Calculated properties

| formula | system | functional | remark | ionization energy of occupied level 31, counted from the highest, degenerate levels grouped [eV] | ionization energy of occupied level 32, counted from the highest, degenerate levels grouped [eV] | ionization energy of occupied level 33, counted from the highest, degenerate levels grouped [eV] |
|---|---|---|---|---|---|---|
| gaseous Ni(dmamp)2 | name: bis(1-dimethylamino-2-methyl-2-propoxo)nickel | G0W0@ωB97X-D3(BJ)//ωB97X-D3(BJ) | not checked against measurements | 28.3 | 29.1 | 29.3 |